Computed values

compound; case; functional; remark; result
amorphous Al0.7Ga0.3O1.5 on Ge; -; r2SCAN with hybrid band edges; "a learned potential made the glass; this method failed its lab check"; "conduction band offset (barrier for electrons) 1.728 eV; valence band offset (barrier for holes) 3.863 eV"
tetragonal CuInTe2(110)/tetragonal CdSnAs2(110); -; r2SCAN+rVV10; not checked against measurements; "VBM of the film relative to the substrate 0.38 eV; CBM of the film relative to the substrate 0.67 eV"
cubic C(111) grown on rhombohedral CaPtF6(12-32); -; r2SCAN+rVV10; -; shortest interatomic distance across the interface 1.39 angstrom
ScSb on α-Ga2O3(0001); -; r2SCAN with HSE06 band edges; this method failed its lab check; "φ_Bn 0.04 eV; φ_Bp 4.58 eV"
cubic ZrO2(111) grown on rhombohedral GeSb2Te4(0001); -; r2SCAN+rVV10; -; "work of separation 0.36 J/m^2; shortest interatomic distance across the interface 2.96 angstrom; dipole-induced potential shift at the interface 0.21 eV"
Fm-3m HfO2(110), distorted by relaxation, on Im-3m Fe(110); -; r2SCAN+rVV10; this method missed its lab check; high-frequency relative permittivity ε_∞ of the film normal to the interface 4.56
PdGa5 deposited on AlN(10-10); -; r2SCAN meta-GGA; -; interface energy per unit area 1.46 J/m^2
cubic CuI(100)/cubic CdS(100), coincidence cell 2; -; r2SCAN+rVV10; not checked against measurements; "VBM of the film relative to the substrate 2.08 eV; CBM of the film relative to the substrate 2.10 eV"
cubic InAs(110) grown on tetragonal AlInAs2(100) [zincblende (110)], coincidence cell 3; -; r2SCAN+rVV10; -; "work of separation 0.90 J/m^2; shortest interatomic distance across the interface 2.45 angstrom; dipole-induced energy shift at the interface -0.19 eV"
MgRh on SiGe(110); -; r2SCAN with HSE06 band edges; this method failed its lab check; "φ_Bn 0.78 eV; φ_Bp 0.25 eV"
a-Al2O3/Ca interface; -; r2SCAN meta-GGA; "a learned potential made the glass; this method failed a lab check: effective work function on HfO₂"; effective work function (EWF) 3.263 eV
amorphous Ti0.6Sc0.4O1.8 on monolayer WS2; -; dielectric-dependent PBE0; "a learned potential made the glass; this method failed its lab check"; calculated forbidden gap width of the dielectric 4.948 eV
tetragonal BiOF(001) grown on cubic SrS(100); -; r2SCAN+rVV10; -; "work of separation 0.59 J/m^2; shortest interatomic distance across the interface 2.49 angstrom; dipole-induced potential shift at the interface 0.09 eV"
cubic TaC(100) grown on trigonal SiTe2(0001); -; r2SCAN+rVV10; -; "work of separation 1.07 J/m^2; shortest interatomic distance across the interface 2.92 angstrom; contact potential -1.32 eV"
Pnma TlF3(101) on Fm-3m SrO(100); -; r2SCAN+rVV10 with HSE06 band edges; -; "VBM of the film relative to the substrate -3.36 eV; CBM of the film relative to the substrate -4.89 eV"
boron replacing germanium or silicon at the interface of PtSi(110) on Si0.5Ge0.5(111); 1.25×10¹⁴ per cm²; r2SCAN meta-GGA; "the Fermi level reaches a band edge; an idealized interface; this method failed its lab check"; "electron SBH 0.67 eV; valence-band Schottky barrier -0.08 eV"